Computed values

compound & symmetry & system & functional & remark & result \\
\hline
ordered W0.75Mo0.25Se0.75Te1.25 & P3m1 & W-site Nb (NbW) (next to 6 Se), 1 out of 9 & SOGGA11 & doubtful & net spin moment of the cell 0.081 μB; largest spin moment on one atom 0.017 μB \\
Ti3Ir2CuGaAl2 & Amm2 & neutral Ti-on-Ir antisite, 27-atom cell & DFT-r2SCAN & - & mean outward shift of the defect site's first shell of neighbours 0.017 Å; largest shift of a host atom 0.082 Å \\
RhScAs(10-10) surface & P-62m & 22.7 Å thick & MS0 & - & density of states within about 0.2 eV of the Fermi level 0.637 states/eV per atom \\
Ga2MoNb2 & P4/mbm & neutral O at an interstitial site (O_i), 30-atom host supercell & DFT-PBEsol & - & density of states within about 0.4 eV of the Fermi level 0.453 states/eV per atom \\
RhRuNbSc & F-43m & neutral antisite Nb on the Rh sublattice (NbRh), 32 atoms per supercell, pure elements as reference & DFT-r2SCAN & - & defect formation energy 0.79 eV \\
InAgSTe(0 1 0) surface & Cc & 4.3 Å thick & DFT-HSE06 & - & ionization energy 6.21 eV \\
La2MnRh3Sb4 & P-4m2 & neutral Sb-on-Rh antisite (4-fold site), 30-atom cell & rev-vdW-DF2 & - & density of states within about 0.4 eV of the Fermi level 0.555 states/eV per atom; spin polarisation near the Fermi level -22.70 %; net spin moment of the cell 10.16 μB; largest spin moment on one atom 3.341 μB \\
PtS2 & R-3m & two-dimensional (2D) nanosheet, 3-layer-thick film & SCAN & doubtful & mean electron mass 0.36 m_e \\
Al3B2P3As2 & R3m & neutral antisite As on the Al sublattice (AsAl) (next to 3 As and 1 P), 70-atom host supercell & DFT-HSE06 & doubtful & theoretical widest gap near the Fermi level 0.838 eV \\
Pd2BaPAs & I4/mmm & neutral As-site vacancy (VAs), 30 atoms per supercell, pure elements as reference & DFT-PBEsol & - & defect formation energy 2.26 eV \\
Ag5Au7(0 1 0) surface & C2/m & 13.0 Å thick & DFT-r2SCAN & - & mean distance to the nearest neighbour 2.842 Å; distance between the film's outermost nuclei 11.58 Å; shortest distance between two atoms 2.801 Å \\
VTi2Zr & P4/mmm & - & N12 & - & density of states within about 0.4 eV of the Fermi level 1.634 states/eV per atom \\
NiPdGeSi(0 1 0) surface & Pmc21 & 11.8 Å thick & DFT-r2SCAN & - & work function 4.27 eV \\
V2TaTiO6 & R3 & neutral antisite Ta on the vanadium sublattice (Ta_V) (site 1 of 2), 40 atoms per supercell, pure elements as reference & mBEEF & doubtful: it includes the strain energy of another functional's geometry & defect formation energy 2.17 eV \\
Zr2MgBaO6 & I-42m & - & DFT (LDA) & doubtful: it includes the strain energy of another functional's geometry & energy of formation -3.50 eV/atom \\
RuTaBa2O6 & Fm-3m & Ta-site Sb (SbTa), 1 out of 4 & DFT-PBEsol & - & density of states within about 0.4 eV of the Fermi level 0.389 states/eV per atom; spin polarisation near the Fermi level -41.98 %; net spin moment of the cell 4.161 μB; largest spin moment on one atom 0.681 μB \\